With DFT-LDA, we obtain for K$_{4}$SeS$_{3}$ in P3m1 a hole mass (harmonic mean over directions) of 0.928 m_e.
With r2SCAN meta-GGA, we obtain for Al$_{2}$GeS in I-42d a hole mass (harmonic mean over directions) of 0.555 m_e.